Calculated properties

formula & space group & theory & result \\
\hline
Sr2PtAl & R3m & r²SCAN+rVV10 & R at λ = 450 nm 52 %; R at λ = 550 nm 52 %; R at λ = 633 nm 58 %; R at λ = 650 nm 59 % \\
Cr5SnSe8 & Cm & r²SCAN & normalized first moment of the occupied Se 4p projected density of states about EF -3.55 eV \\
VCrP2 & P-3m1 & r²SCAN & interband ε2 at 0.5 eV 35; interband ε2 at 0.75 eV 52; interband ε2 at 1 eV 39; interband ε2 at 1.25 eV 29; interband ε2 at 1.5 eV 27; interband ε2 at 2 eV 17 \\
MgAgAu2 & I-4m2 & r²SCAN & mean Bader atomic volume of magnesium 5.8 Å^3; mean Bader atomic volume of silver 18.2 Å^3; mean Bader atomic volume of gold 22.7 Å^3 \\
TiPd9In2 & P4/mmm & r²SCAN & electronic DOS at the Fermi energy 0.55 per eV per atom \\
C8H12BClN4Se2Zn & P-1 & r²SCAN+rVV10 & absolute value of the nuclear quadrupole coupling constant of boron 1.39 MHz; highest B NQR frequency 0.758 MHz; Vzz at the Cl nucleus 12.0 ×10²¹ V/m²; EFG asymmetry parameter η at the Cl site 0.04; absolute value of the nuclear quadrupole coupling constant of chlorine 23.7 MHz; highest Cl NQR frequency 11.9 MHz \\
V2PdPt5 & Pbam & r²SCAN & first-neighbor distance r(V–Pt) 2.74 Å; first-neighbor distance r(Pd–Pt) 2.75 Å; Pt–Pt nearest-neighbor distance 2.75 Å \\
CsKSiSe2S & C2/m & r²SCAN+rVV10 & Vzz at the Cs nucleus 4.58 ×10²¹ V/m²; EFG asymmetry parameter η at the Cs site 0.94; absolute value of the nuclear quadrupole coupling constant of cesium 0.380 MHz; highest Cs NQR frequency 0.074 MHz; Vzz at the K nucleus 0.82 ×10²¹ V/m²; EFG asymmetry parameter η at the K site 0.43 \\
Zr13S24 & P-1 & r²SCAN & elastic stiffness constant C11 76.0 GPa; elastic stiffness constant C12 29.5 GPa; elastic stiffness constant C13 27.4 GPa; elastic stiffness constant C22 85.3 GPa; elastic stiffness constant C23 28.8 GPa; elastic stiffness constant C33 90.2 GPa \\
Pd7Ga & Fm-3m & r²SCAN & first-neighbor distance r(Pd–Ga) 2.75 Å; Pd–Pd nearest-neighbor distance 2.75 Å \\
YAu2ZnGa2 & P-3m1 & r²SCAN & abs. cross section per particle volume (small sphere in water, 400–700 nm) 18 μm²/μm³; abs. cross section per particle volume (small sphere in water, 700–1350 nm) 4.4 μm²/μm³ \\
MnPtZn2 & Fm-3m & r²SCAN & real part of the relative permittivity at 633 nm -4.6; imaginary part of the relative permittivity at 633 nm 10 \\
La4Pd12Ge & Im-3m & r²SCAN & Ge 4s PDOS per atom integrated over occupied states 1.3; normalized first moment of the occupied Ge 4s projected density of states about EF -9.72 eV; Ge 4p PDOS per atom integrated over occupied states 2.9; normalized first moment of the occupied Ge 4p projected density of states about EF -3.62 eV \\
MgAgSb & F-43m & r²SCAN & Ag 4d PDOS per atom integrated over occupied states 9.9; band center ε_4d − E_VBM of occupied Ag states -5.00 eV; Sb 5s PDOS per atom integrated over occupied states 1.8; band center ε_5s − E_VBM of occupied Sb states -9.99 eV; Sb 5p PDOS per atom integrated over occupied states 4.7; band center ε_5p − E_VBM of occupied Sb states -3.07 eV \\
Ce2Ge3O9 & P-1 & HSE & theoretical smallest direct gap 2.89 eV \\
Ba2RhSbN & P4/mmm & r²SCAN+rVV10 & ωp 4.12 eV; root-mean-square Fermi velocity 6.66 ×10⁵ m/s; interconnect figure of merit ρλ 20.4 ×10⁻¹⁶ Ω m²; minimum unscreened plasma frequency 1.74 eV; maximum plasma frequency 6.70 eV; best-axis ρλ 8.18 ×10⁻¹⁶ Ω m² \\